Calculated properties

According to DFT-r2SCAN, Rh₂ScCa in Fm3̄m, No. 225 has a net moment of 0.00 μB/atom.

At the DFT-r2SCAN level, Pt₂Ba₂SiAs in P2₁, No. 4 shows a net moment of 0.00 μB/atom.